DFT results

## Sr2WAgO6 (space group C2/m)
AM05 results
remark: doubtful: it includes the strain energy of another functional's geometry
ΔEf: -2.2 eV atom⁻¹

## rhombohedral Gd₆Pd₇Cd (space group No. 148)
PBE+U results
ΔEf: -0.8 eV atom⁻¹